Calculated properties

Crystal	Space group	experimental value	Theory	Shear modulus [GPa]	Young's modulus [GPa]
Zr2Mo2C3	C2/m	-	r²SCAN	116	295
Th2Tl3	P4/m	-	r²SCAN	29	77
LuPtSn	P-62m	-	r²SCAN	62	159
La3GdO	Pm-3m	-	r2SCAN+rVV10	29	72
Pb2ZrTiO6	P4mm	PbZr0.5Ti0.5O3 (alloy): shear modulus 30 GPa (ceramic, sample possibly porous)	r2SCAN+rVV10	53	139
NbMo4	C2/m	-	r²SCAN	112	292
La4In2O	I4/mmm	-	r²SCAN	27	69
Ca8Fe5Al3O20	P1	-	r2SCAN+U	72	184